Crystal; Symmetry; Method; Excess enthalpy over a mechanical mixture of R3̄m Ac₂GeI₂ and R3̄m Ac₂SiI₂ [meV atom⁻¹]
Ac₄SiGeI₄; P2/m, monoclinic; rev-vdW-DF2; -0.008